{"compound": "rhombohedral Ga2Al3BN6", "space_group": "R3, No. 146", "system": "Ga-site Hg (site 2 of 2), site fraction 1/8", "method": "HSE06 hybrid DFT", "remark": "doubtful: it includes the strain energy of another functional's geometry", "energy of substitution [eV]": 5.9}
{"compound": "tetragonal Cu2HgI4", "space_group": "P-42m, No. 111", "system": "neutral interstitial H, 28-atom simulation cell", "method": "GGA-PBEsol", "net magnetic moment of the simulation cell (spin only) [Bohr magnetons]": 1, "highest spin magnetic moment among all atomic sites [Bohr magnetons]": 0.167}